compound, system, functional, remark, result
Mo/N-terminated β-Mo2N(001) with adsorbed Mo(NH3)(PF3)3, -, optB88-vdW//rev-vdW-DF2, "the same calculation in rev-vdW-DF2 missed its lab check; some starts fell apart, so it may be short-lived", "formation energy relative to Mo(s), HF(g), PH3(g), NH3(g) and H2(g) -8.63 eV"
clean InAs (110), "reaction Zn(CH3)2(g) → ZnCH3* + CH3* (dissociative adsorption; ZnCH3 goes to the As atom and CH3 to the In atom) at two bonded surface atoms (bare In and bare As), periodic surface cell, 1.57 nm²", transition-state theory on HSE06-D3(BJ)//r²SCAN+rVV10, r2SCAN+rVV10 missed its lab check on barriers, "log rate (base 10, s⁻¹ per free site) with the gas at 1 Torr as the initial state, at 550 °C 4.4; log rate (base 10, s⁻¹ per free site) with the gas at 1 Torr as the initial state, at 700 °C 4.1; log10 of the rate coefficient in s⁻¹ for crossing the barrier out of the adsorbed state at 400 °C 9.2; log10 of the rate coefficient in s⁻¹ for crossing the barrier out of the adsorbed state at 550 °C 9.9; log10 of the rate coefficient in s⁻¹ for crossing the barrier out of the adsorbed state at 700 °C 10.3"
clean Si(111)-2×2 adatom surface, "reaction As4(g) → As4* (adsorption of a growth species), periodic surface cell, 1.54 nm²", RPBE//r²SCAN+rVV10, not checked against measurements; includes a rearrangement of the surface, energy change on adsorption ΔE -0.42 eV
WCl* → W* + Cl* on Si-terminated tetragonal WSi2(112) with 12.1 Si/nm² precoverage, cell cross-section 1.24 nm^2, rev-vdW-DF2, "this method puts whole depositions too far uphill; the surface itself rearranges; the layer rearranges into a higher form than its reference, and a lower one may exist", energy of reaction with all species adsorbed separately -0.21 eV